Computed values

| compound | space group | theory | result |
|---|---|---|---|
| rocksalt PuTe | - | r2SCAN+rVV10 | unsigned on-site spin magnetic moment (Pu, w/ SOC) 5.07 μ_B |
| K2Au2PaTe4 | #12 | r2SCAN+rVV10 | unsigned on-site spin magnetic moment (Pa, w/ SOC) 0.94 μ_B |
| Na3CmI6 | #5 | r2SCAN+rVV10 | magnitude of the Cm spin magnetic moment with spin-orbit coupling 6.67 μ_B; total spin magnetization with SOC 6.84 μB per formula unit |
| CdIrAsO6 | #163 | DFT-r2SCAN | unsigned on-site spin magnetic moment (Ir, w/ SOC) 0.70 μ_B |